Q: What does r²SCAN+U and HSE06 give for MgCoO2 in P21/m?
A: The static relative permittivity is 11.4.

Task: estimate the r²SCAN+SOC result for holes in the valence band of bulk Janus 3R-MoSSe (remark: The undoped crystal's own electrons and holes change the coefficient by 10 μV/K or more up to 10¹⁸ per cm³ at 900 K, and the second set's often at heavier doping and lower temperature too. Those values hang on the gap, and on giving electrons and holes the same relaxation time. r2SCAN usually makes a gap too narrow. HSE06 gives these bands a gap of 1.34 eV).
Answer: thermopower S with 1e+18 carriers/cm³ at 300 K 470 μV/K, thermopower S with 1e+19 carriers/cm³ at 300 K 275 μV/K, thermopower S with 1e+20 carriers/cm³ at 300 K 107 μV/K and thermopower S with 1e+21 carriers/cm³ at 300 K 27 μV/K

Task: estimate the HSE06+SOC result for holes in CdPdF6 in R-3.
Answer: thermopower S with 1e+18 carriers/cm³ at 900 K 862 μV/K, thermopower S with 1e+19 carriers/cm³ at 900 K 664 μV/K, thermopower S with 1e+20 carriers/cm³ at 900 K 466 μV/K and thermopower S with 1e+21 carriers/cm³ at 900 K 267 μV/K

Q: What does r²SCAN+SOC give for V2O5 in Cc?
A: The thermoelectric power of the undoped crystal along its lowest-resistivity direction at 900 K is -535 μV/K, the 900 K undoped thermopower along the axis of second-highest σ is -134 μV/K and the 900 K undoped thermopower along the axis of third-highest σ is -11 μV/K.

Q: What does r2SCAN meta-GGA give for rhombohedral La3O6Pd in R-3 (T = 600 K)?
A: The phonon frequency at which cumulative κ_lat reaches 50% of the total is 45 cm⁻¹ and the phonon frequency at which cumulative κ_lat reaches 90% of the total is 140 cm⁻¹.

Q: What does r²SCAN+SOC give for cubic As4Sn3 in P-43m (remark: The undoped crystal's own electrons and holes change the coefficient by 10 μV/K or more up to 10¹⁹ per cm³ at 900 K, and the second set's often at heavier doping and lower temperature too. Those values hang on the gap, and on giving electrons and holes the same relaxation time. r2SCAN usually makes a gap too narrow. HSE06 gives these bands a gap of 1.09 eV)?
A: The intrinsic carrier conc. (T = 600 K) is 3e+16 cm^-3 and the intrinsic carrier conc. (T = 900 K) is 9e+17 cm^-3.

Q: What does r²SCAN+rVV10 give for tetragonal AgCdCuSiTe4 in I-4?
A: The mean phonon frequency ⟨ω⟩ for Ag atoms is 84 cm⁻¹, the mean phonon frequency ⟨ω⟩ for Cu atoms is 127 cm⁻¹, the mean phonon frequency ⟨ω⟩ for Cd atoms is 90 cm⁻¹, the mean phonon frequency ⟨ω⟩ for Si atoms is 309 cm⁻¹ and the mean phonon frequency ⟨ω⟩ for Te atoms is 113 cm⁻¹.

Q: What does r²SCAN+rVV10 and r²SCAN give for monoclinic Cu(C4H4N2)(SCN) in P21?
A: The single-crystal elastic constant C11 is 26.8 GPa, the single-crystal elastic constant C12 is 8.5 GPa, the single-crystal elastic constant C13 is 15.7 GPa, the single-crystal elastic constant C22 is 59.2 GPa, the single-crystal elastic constant C23 is 13.9 GPa and the single-crystal elastic constant C33 is 32.2 GPa.

Task: estimate the r2SCAN meta-GGA result for monoclinic Mg2S3Zn in Cc.
Answer: computed min. direct gap 3.60 eV

Q: What does r²SCAN+SOC give for holes in Zn(NH3)CO3 in Pna21?
A: The thermopower S with 1e+18 carriers/cm³ at 600 K is 787 μV/K, the thermopower S with 1e+19 carriers/cm³ at 600 K is 589 μV/K, the thermopower S with 1e+20 carriers/cm³ at 600 K is 391 μV/K and the thermopower S with 1e+21 carriers/cm³ at 600 K is 200 μV/K.

Task: estimate the r²SCAN and r²SCAN+rVV10 result for K2PrI5 in Pnma.
Answer: static relative permittivity 7.7

Task: estimate the r²SCAN+rVV10 result for orthorhombic IPaS2 in Pmmn (remark: without LO-TO splitting).
Answer: highest phonon wavenumber at q = 0 (without LO–TO splitting) 331 cm⁻¹

Task: estimate the r²SCAN+SOC result for holes in AgBi3S5 in C2/m (remark: The undoped crystal's own electrons and holes change the coefficient by 10 μV/K or more up to 10¹⁹ per cm³ at 600 K and up to 10²⁰ at 900 K, and the second set's often at heavier doping and lower temperature too. Those values, of which some even have their sign reversed, hang on the gap, and on giving electrons and holes the same relaxation time. r2SCAN usually makes a gap too narrow. HSE06 gives these bands a gap of 0.64 eV).
Answer: (S²σ/τ)_max at T = 300 K subject to abs(S) ≥ 100 μV/K 13 ×10¹⁰ W/(m K² s)

Task: estimate the r2SCAN meta-GGA result for orthorhombic ordered BaMg2.5Zn2.5 in Pmmm.
Answer: electron–phonon mass-enhancement parameter λ 0.48, share of the total EPC constant due to the three lowest-frequency phonon branches 21 %, T_c 0.66 K, anisotropic T_c 0.70 K, T_c^McMillan 0.78 K and T_c^AD 0.80 K

Q: What does r²SCAN+SOC give for Ba3Co(CN)3 in P63/m (remark: The undoped crystal's own electrons and holes change the coefficient by 10 μV/K or more up to 10¹⁸ per cm³ at 600 K and up to 10¹⁹ at 900 K, and the second set's often at heavier doping and lower temperature too. Those values hang on the gap, and on giving electrons and holes the same relaxation time. r2SCAN usually makes a gap too narrow. HSE06 gives these bands a gap of 1.18 eV)?
A: The Seebeck coefficient along a at zero doping and T = 600 K is -448 μV/K, the Seebeck coefficient along a at zero doping and T = 900 K is -312 μV/K, the intrinsic S_cc(600 K) is 286 μV/K and the intrinsic S_cc(900 K) is 189 μV/K.

Task: estimate the r2SCAN meta-GGA result for rhombohedral Re6S11Sr2 in R-3c (remark: without LO-TO splitting).
Answer: highest phonon wavenumber at q = 0 (without LO–TO splitting) 445 cm⁻¹

Task: estimate the HSE06+SOC result for mobile electrons in tetragonal AgGaSnTe4 in I-4.
Answer: thermopower S with 1e+18 carriers/cm³ at 600 K -488 μV/K, thermopower S with 1e+19 carriers/cm³ at 600 K -295 μV/K, thermopower S with 1e+20 carriers/cm³ at 600 K -146 μV/K and thermopower S with 1e+21 carriers/cm³ at 600 K -73 μV/K

Q: What does r²SCAN+rVV10 give for monoclinic Cd2MgTe3 in Cc?
A: The F_vib including zero-point energy at 50 K is 21 meV per atom, the F_vib including zero-point energy at 100 K is 13 meV per atom, the F_vib including zero-point energy at 200 K is -16 meV per atom, the F_vib including zero-point energy at 298 K is -57 meV per atom, the F_vib including zero-point energy at 600 K is -226 meV per atom and the F_vib including zero-point energy at 1000 K is -509 meV per atom.

Task: estimate the r2SCAN meta-GGA result for orthorhombic SeTi in Pnma.
Answer: r.m.s. amplitude of vibration of titanium parallel to the a axis at 298 K 0.067 Å, RMS atomic displacement (Ti, b axis, 298 K) 0.081 Å, rms vibrational amplitude of titanium in the c direction at 298 K 0.074 Å, r.m.s. amplitude of vibration of selenium parallel to the a axis at 298 K 0.072 Å, RMS atomic displacement (Se, b axis, 298 K) 0.067 Å and rms vibrational amplitude of selenium in the c direction at 298 K 0.072 Å

Q: What does r²SCAN+SOC give for mobile electrons in hexagonal CuLaSn in P63/mmc (remark: The undoped crystal's own electrons and holes change the coefficient by 10 μV/K or more up to 10²¹ per cm³ at 300 K, up to 10²¹ at 600 K and up to 10²¹ at 900 K, and the second set's often at heavier doping and lower temperature too. Those values hang on the overlap, and on giving electrons and holes the same relaxation time. r2SCAN can close a real gap. HSE06 gives these bands no gap)?
A: The thermopower S with 1e+18 carriers/cm³ at 600 K is -20 μV/K, the thermopower S with 1e+19 carriers/cm³ at 600 K is -20 μV/K, the thermopower S with 1e+20 carriers/cm³ at 600 K is -21 μV/K and the thermopower S with 1e+21 carriers/cm³ at 600 K is -27 μV/K.

Q: What does r2SCAN meta-GGA give for triclinic Al2As2Cs2O9 in P-1?
A: The distance to the convex hull is 0.0 meV per atom, the atomisation energy per atom is 4.91 eV/atom and the crystal density is 3.83 g/cc.

Task: estimate the r²SCAN+SOC result for mobile electrons in tetragonal AgAlGeSe4 in I-4.
Answer: thermopower S with 1e+18 carriers/cm³ at 900 K -641 μV/K, thermopower S with 1e+19 carriers/cm³ at 900 K -444 μV/K, thermopower S with 1e+20 carriers/cm³ at 900 K -258 μV/K and thermopower S with 1e+21 carriers/cm³ at 900 K -116 μV/K

Q: What does r2SCAN meta-GGA give for Ba3GaN3 in P63/m?
A: The √⟨u²⟩ per Cartesian component for Ba at 0 K is 0.040 Å, the √⟨u²⟩ per Cartesian component for Ga at 0 K is 0.042 Å and the √⟨u²⟩ per Cartesian component for N at 0 K is 0.067 Å.

Task: estimate the r²SCAN+rVV10 result for orthorhombic P2PdRb2 in Cmcm.
Answer: r.m.s. amplitude of vibration of rubidium parallel to the a axis at 298 K 0.150 Å, RMS atomic displacement (Rb, b axis, 298 K) 0.163 Å, rms vibrational amplitude of rubidium in the c direction at 298 K 0.155 Å, r.m.s. amplitude of vibration of palladium parallel to the a axis at 298 K 0.139 Å, RMS atomic displacement (Pd, b axis, 298 K) 0.119 Å and rms vibrational amplitude of palladium in the c direction at 298 K 0.104 Å